Heusler ScAg2In, Cu substituting for Ag (Cu_Ag), 1 in 16
functional: DFT-HSE06
substitution energy: 0.03 eV